DFT results

compound & case & theory & remark & Si-Si bond length (min) [Å] & longest Si-Si bond distance [Å] & Si–Cl bond length to the adsorbate [Å] \\
\hline
Si(100)-(2×1), with one F on each dimer atom & surface Si atom (bonded to 3 Si, and to Cl of the adsorbate; 1.5 Å below the adsorbate-free surface's top heavy atom) beside reacted ZrCl4 (split into Cl3FZr (with F from the slab, on F) and Cl (on Si)), coverage 0.85 per nm² & r2SCAN+rVV10 & other products may be lower & 2.35 & 2.41 & 2.05 \\